Computed values

* bare Pt(111), one impact of a neutral 6.8 eV Xe atom, incident at 45° from the normal, on a line that passes 1.37 Å from Pt at the top and 0.74 Å from Pt at the top, slab at 0 K, at the moment of the greatest force on the projectile: r²SCAN molecular dynamics (remark: one trajectory, not a mean) F_net on the projectile 11.6 eV/Å, projectile–Pt nearest-neighbor distance 2.16 Å, depth z of the projectile (z = 0 at the topmost host atom, z > 0 below) -2.03 Å, kinetic energy of the projectile 3.69 eV